r2SCAN meta-GGA run on O-site F dopant in amorphous InGaZnO (In/Ga/Zn = 3/2/1), charge -1, as a fluoride ion, with two electrons trapped near it, with F bonded to In at 2.22 Å, In at 2.31 Å, In at 2.36 Å (remark: a learned potential made the glass; in a larger cell the conduction band may take its electrons) finished: highest harmonic wavenumber of the defect's atoms, with the host held = 323 cm-1, Bader charge of that F = -0.80 e
RPBE//rev-vdW-DF2 run on HCOOH adsorbed on Ru(0001) precovered with 1.3 PhEt per nm², 1.59 nm² cell, PhEt: ethylbenzene (remark: the same calculation in rev-vdW-DF2 missed its lab check on clean surfaces) finished: adsorption energy (negative if bound) = -0.03 eV
LAK on r²SCAN geometries run on a-InGaZnO4 model prepared by cooling at 3 K/ps, O atom (bonded to 1 In, 1 Ga and 1 Zn; 3.91 Å from the defect) at interstitial H (charge -1; as a hydroxyl; nearest metals Ga at 2.3 Å, Zn at 2.5 Å, Zn at 2.6 Å, In at 3.0 Å and Zn at 3.1 Å) (remark: such values missed their lab check; a learned potential made the glass; it may ionize in a larger cell; metals trap two of the electrons, and in HSE06 such forms are almost never as stable as charge +1) finished: quadrupole coupling C_Q of ¹⁷O = 5.18 MHz
GGA-PBEsol run on CaF2-type cobalt disilicide, migration of the oxygen interstitial, path: the lowest for long-range travel (remark: not checked against measurements) finished: lowest principal value of the saddle's elastic dipole less the ground state's orientation average (positive if it expands the crystal) = -4.1 eV, middle principal value of the saddle's elastic dipole less the ground state's orientation average (positive if it expands the crystal) = -2.1 eV, highest principal value of the saddle's elastic dipole less the ground state's orientation average (positive if it expands the crystal) = 5.7 eV
HISS run on vacant O site near the boundary between non-crystalline HfO2 and non-crystalline InGaZnO4, 0.5 Å into the amorphous InGaZnO4 from interface 2, total charge +1, reaction: H in the O vacancy → the vacancy + H on a nearby anion (remark: one path at one site in one model; the products have a lower arrangement; not checked against measurements) finished: reverse barrier = 0.58 eV, reaction energy (final less initial state) = 1.10 eV
ωB97X-D3(BJ) run on gaseous WCl3(OH), name: trichloro(hydroxo)tungsten finished: highest Hirshfeld spin population on one Cl atom = 0.17, Hirshfeld spin population on the hydroxo ligand = 0.09
r2SCAN meta-GGA run on layered hexagonal AlN alloyed with Zn and Ta (8.33% and 4.17% of the cation sublattice, respectively), flat layers imposed, zero pressure, one Al42Zn4Ta2N48 SQS (remark: not checked against measurements) finished: energy relative to the wurtzite phase = 219.7 meV per formula unit
RPBE on r²SCAN+rVV10 geometries run on single In atom on free-standing graphene with a six-atom vacancy (one ring removed) whose 6 edge atoms are each terminated by one F (remark: not checked against measurements; may not be converged; a trap on the path costs more to leave) finished: barrier to pass through the sheet from where it lands = 0.61 eV
optB88-vdW//rev-vdW-DF2 run on cyclo[CH(CH3)CH2CH2CH2CH2] adsorbed on Sc/Si-terminated ScSi(010) (axes c < a < b) (remark: the same calculation in rev-vdW-DF2 missed its lab check) finished: adsorption energy (negative if bound) = -0.75 eV, formation energy (against CH4(g) and H2(g)) = 3.28 eV
r2SCAN meta-GGA run on hafnium(IV) oxide (space group No. 29), Pd_{i} finished: Bader charge of the Pd atom (defect charge -4) = -0.68 e
DD-RSH-CAM run on zirconium(IV) oxide (space group No. 29), Cu_{Zr} finished: distance from the Cu atom to its nearest neighbour, O (charge -2) = 2.00 Å, displacement of the Cu atom from the lattice site (charge -2) = 0.25 Å, distance from the Cu atom to its nearest neighbour, O (charge -3) = 2.08 Å, displacement of the Cu atom from the lattice site (charge -3) = 0.27 Å
B3LYP-D4/C-PCM run on second transition state in the aqueous cleavage of the Si-Si bond of SiH-Si across the dimer of a nine-atom cage cut from Si(100) and capped with H (a cluster model of silicon) by OH⁻, 3 further explicit waters, etchant at 1 mol/L, associative path; at this point: Si-Si breaks finished: Si-Si distance (bond to the leaving group) = 2.532 Å, magnitude of the imaginary frequency = 64 cm-1
r2SCAN meta-GGA run on oxygen-vacancy–hydrogen complex near the interface of an amorphous Al2O3 film on amorphous InGaZn4O7, at a depth of 0.2 Å in amorphous InGaZn4O7 from interface 2 (remark: one site in one model; one charge is only metastable; the passivant doesn't stay bonded at the defect; includes a wider rearrangement of the stack; the same calculation in HSE06 missed its lab check) finished: transition level above valence band of amorphous InGaZn4O7 (+3/+1) = 1.61 eV
optB88-vdW//rev-vdW-DF2 run on reaction Cu(acac)2* → Cu(acac)* + acac* on Al-terminated θ-CuAl2(001), acac: acetylacetonate (remark: this method puts whole depositions too far uphill; a bond is so stretched that an adsorbate may be little more than its pieces; the surface itself rearranges) finished: reaction energy (each species adsorbed separately) = -1.86 eV
transition-state theory on rev-vdW-DF2//r²SCAN+rVV10 run on clean molybdenum (110) surface, MoO2Cl2 adsorbed on a full inhibitor layer of trimethoxy(phenyl)silane (bound by SiPh(OMe)3 → SiC9H13O3* + ½ H2; 1.3 per nm²), less one molecule per cell,, 1.54 nm² supercell (remark: not checked against measurements; with estimated vibrations) finished: Arrhenius activation energy of molecular desorption (400 °C) = 4.83 eV, log10 of the rate constant of molecular desorption in s⁻¹ (250 °C) = -28.4, log10 of the rate constant of molecular desorption in s⁻¹ (400 °C) = -18.0, log10 of the rate constant of molecular desorption in s⁻¹ (550 °C) = -11.4
ωB97M-V/SMD//B3LYP-D4 run on Ti-O bond-breaking step in the wet etch of Ti(OH)3-OSi(OH)3 (cluster model of Ti silicate) by aqueous HF with H3O⁺, 3 extra explicit H2O, [preassociated etchant] = 1 M, via initial coordination of the entering group to the metal (remark: this method missed its lab check; the metal has fewer neighbors than in many solids, so may react far more easily than its film; the metal may hold too few waters; ωB97M-V's barriers on metals are below measured ones; forms with a further bridge, which can be much lower, were left out) finished: gas-phase electronic part of the Gibbs energy barrier at 25 °C = -16.4 kJ/mol, continuum solvation part of the Gibbs energy barrier at 25 °C = 51.1 kJ/mol, zero-point part of the Gibbs energy barrier at 25 °C = -4.0 kJ/mol, thermal enthalpy part of the Gibbs energy barrier at 25 °C = -1.4 kJ/mol, entropic (-TΔS) part of the Gibbs energy barrier at 25 °C = 3.2 kJ/mol
RPBE//r²SCAN+rVV10 run on bare Si(100), with buckled dimers (p(2×2)), reaction InMe3 → InMe2* + Me* (dissociative adsorption), 1.18 nm² cell (remark: not checked against measurements) finished: reaction energy (from the separated reactants to the product) = -2.23 eV, reaction energy (from the separated reactants to the product, at the best site found) = -2.20 eV
r²SCAN + transition-state theory with r²SCAN vibrations run on Al2Y (space group No. 227), V_AlV_Y (remark: this method missed its lab check on diffusion in compounds) finished: log10 of the defect's own diffusion coefficient in cm²/s at 300 °C = -10.4
rev-vdW-DF2 run on Si-terminated C54-TiSi2(111) with an adlayer of C6H6, surface cell area 1.36 nm² (remark: not checked against measurements; the surface itself rearranges; a forced packing, past saturation) finished: mean adsorption energy per adsorbate (negative if bound) (4.4 per nm²) = 1.14 eV
GGA-PBEsol run on Ru2Si (space group Pnma) (remark: not checked against measurements) finished: ballistic conductance per area (across the (111) plane) = 0.633 ×10¹⁵ S/m², ballistic conductance per area (mean over all planes) = 0.604 ×10¹⁵ S/m²
GGA-PBEsol run on α-PbO2-type TiO2 with 1 Dy for Ti and 1 Ta for Ti in 8 formula units, lowest arrangement found, stress-free (remark: the same calculation in r2SCAN+rVV10 missed its lab check; the α-PbO2-type cell is partly reconstructed; these methods wrongly put other TiO2 phases below rutile; the α-PbO2-type cell's phonons weren't tested) finished: energy relative to the rutile phase = -84.9 meV per formula unit
r²SCAN-D4/SMD//B3LYP-D4 run on Sn–O bond cleavage in Sn(OH)3-OSn(OH)2CH3 (tin-oxo photoresist cluster model) by HCl in aqueous solution, 3 extra explicit H2O, [preassociated etchant] = 1 M, via initial coordination of the entering group to the metal (remark: this method missed its lab check; the change with temperature is unreliable; the metal has fewer neighbors than in many solids, so may react far more easily than its film; the metal may hold too few waters; ωB97M-V's barriers on metals are below measured ones; forms with a further bridge, which can be much lower, were left out) finished: log10 of the Eyring rate per bond in s⁻¹ (80 °C, 1 mol/L of preassociated etchant) = 8.2
r²SCAN-D4/SMD//B3LYP-D4 run on the aqueous cleavage of the Si-Br bond of SiH2(SiH3)-Br (a cluster model of silicon after a halogen's etch) by F⁻, 3 further explicit waters, etchant at 1 mol/L, associative path (remark: this method missed its lab check) finished: Gibbs energy of the reactant complex relative to the separated reactants (25 °C) = 30.6 kJ/mol, Gibbs energy of the intermediate relative to the separated reactants (adduct, 25 °C) = -28.6 kJ/mol, Gibbs energy of the product complex relative to the separated reactants (25 °C) = -47.2 kJ/mol
ωB97M(2)//PBE0-D3(BJ) run on gas-phase reaction Cr(acac)3 + NH3 → Cr(NH2)(acac)2 + Hacac, acac: acetylacetonato (remark: not checked against measurements) finished: reaction enthalpy at 298 K = 160.0 kJ/mol
transition-state theory on HSE06-D3(BJ)//r²SCAN+rVV10 run on Cl-covered α-cristobalite SiO2(101) (Cl coverage 4.9 nm⁻²), reaction HfCl4 → HfCl3* + Cl* (opening one of the surface's Si-O bonds), 1.63 nm² surface unit cell, gas-phase pressure of 10 Pa (remark: r2SCAN+rVV10 missed its lab check on sticking probabilities; the product can fall back, so it assumes a further step that takes 1 s) finished: log10 of the net rate per site in s⁻¹, ignoring competing reactions (150 °C) = -30.4, log10 of the net rate per site in s⁻¹, ignoring competing reactions (250 °C) = -27.1, log10 of the net rate per site in s⁻¹, ignoring competing reactions (350 °C) = -24.8, log10 of the net rate per site in s⁻¹, ignoring competing reactions (450 °C) = -23.2
rev-vdW-DF2 run on the reaction BOC(CH3)(CHC(CH3)(O))* → acac* + B* on Rh(111), acac: acetylacetonate (remark: not checked against measurements) finished: reaction energy (each species adsorbed separately) = 1.02 eV
ωB97M-V//ωB97X-D3(BJ) run on gas-phase dissociation InMeEt⁺ → InMe + C2H5⁺ (remark: not checked against measurements) finished: dissociation energy at 0 K = 3.14 eV
r²SCAN+rVV10 run on amorphous Si3N4 with 4.3 NH2 and 4.3 NH per nm², reaction [CH3O3S]* + HfCp(NMe2)3 → NMe2* + [CH3O3S]Hf(C5H5)(NMe2)2 (HfCp(NMe2)3 = (cyclopentadienyl)tris(dimethylamido)hafnium) at a full inhibitor layer of methanesulfonic acid (bound by MeSO3H + NH2* → CH3SO3* + NH3; 3.4 per nm²), less one molecule per cell,, 1.16 nm² cell (remark: an unconfirmed saddle; one patch of a glass that a learned potential made; the slab has a lower form) finished: Bader charge of the reacting Si atom at the transition state = 3.11 e, Bader charge of the reacting O atom at the transition state = -1.54 e, Bader charge of the reacting Hf atom at the transition state = 2.40 e, Bader charge of the reacting N atom at the transition state = -1.22 e
ωB97X-D3(BJ) run on gaseous Sc(NCO)3⁻, doublet, anion of: tris(isocyanato)scandium finished: zero-point energy = 1.044 eV
DD-PBE0 run on V_O in a-In-Ga-O (In:Ga = 1:5) (remark: a learned potential made the glass; not checked against measurements) finished: standard deviation over samples of the long-range migration barrier from the deepest site (charge +2) = 0.24 eV
PBE0-D3(BJ)//ωB97X-D3(BJ) run on gas-phase dissociative ionization e⁻ + AlCl2(OSiMe3) → AlCl(OSiMe3)⁺ (rearranged) + Cl + 2 e⁻ (remark: not checked against measurements) finished: thermochemical threshold energy at 0 K = 11.64 eV
transition-state theory on rev-vdW-DF2//r²SCAN+rVV10 run on amorphous MoO3 with 4.1 × 10¹⁴ OH/cm² (model of Mo native oxide), reaction Ru(dmpd)2 → Ru(dmpd)* + dmpd* (Ru(dmpd)2 = bis(2,4-dimethylpentadienyl)ruthenium), 1.46 nm² surface unit cell, gas-phase pressure of 10 Pa (remark: this method missed its lab check on sticking probabilities; a structure isn't fully relaxed; from a constrained structure, not a true saddle; includes a surface proton's move; its electronic state is in doubt; one patch of a glass that a learned potential made; the product can fall back, so it assumes a further step that takes 1 s; with estimated vibrations) finished: log10 of the net rate per site in s⁻¹, ignoring competing reactions (150 °C) = -20.4, log10 of the net rate per site in s⁻¹, ignoring competing reactions (250 °C) = -20.0, log10 of the net rate per site in s⁻¹, ignoring competing reactions (350 °C) = -19.7, log10 of the net rate per site in s⁻¹, ignoring competing reactions (450 °C) = -19.5